{"formula": "NaCl-type SmTe", "case": "4f in valence", "xc": "r²SCANh", "spin moment of Sm [μB]": 5.91}
{"formula": "rock-salt SmS", "case": "4f in valence", "xc": "HSEsol", "spin moment of Sm [μB]": 5.83}
{"formula": "alpha-Sm", "sg": "R-3m", "xc": "OFR2", "remark": "4f moments left out", "spin moment of Sm [μB]": 0.00, "measured": "ordered moment = 0.1 μB (rhombohedral, for Sm)"}